Calculated properties

Formula  Space group  Theory  Elastic tensor component C45 [GPa]  Elastic tensor component C46 [GPa]  Elastic tensor component C56 [GPa]
C26H40O2  P-1  r²SCAN+rVV10  2.4  -0.3  -6.3